First-principles data

We ran r2SCAN meta-GGA on an O atom (bonded to 2 In and 1 Ga; 2.39 Å from the defect) at an O vacancy (charge +2; the missing O was bonded to 1 In, 1 Ga and 1 Zn; nearest metals Ga at 2.0 Å, Zn at 2.1 Å, In at 2.3 Å, Ga at 2.6 Å and Ga at 3.3 Å) in low-density a-InGaZnO4 model with ρ = 5.53 g·cm⁻³ (remark: not checked against measurements; a learned potential made the glass; includes a lasting rearrangement of the glass; without the cell's charged background, about 0.2 eV higher per unit of positive charge; with the core hole its sign may differ) and found that its initial-state contribution to the O 1s binding energy shift from the average over O atoms in the defect-free film is 0.58 eV and its initial-state O 1s core-level binding energy shift relative to the same atom in the defect-free structure is 0.08 eV.